| Crystal | Case | Functional | Remark | Result |
|---|---|---|---|---|
| CHCHCHC(C)C* on Ni/Si-terminated NiSi(111) | - | rev-vdW-DF2 | this method missed its lab check | ΔE_f [CH4(g)/H2(g) reference] 8.31 eV |
| O-site F dopant in a-InGaZnO4 (3 K/ps quench) | at an O site originally bonded to Ga at 1.87 Å, Zn at 2.06 Å, In at 2.12 Å, Fermi level at the conduction band minimum, against ½F2 and ½O2 | HSE06 (relaxed in HSE06) | a learned potential made the glass; not checked against measurements; one site in one model | ΔE_f (charge -1) 0.39 eV |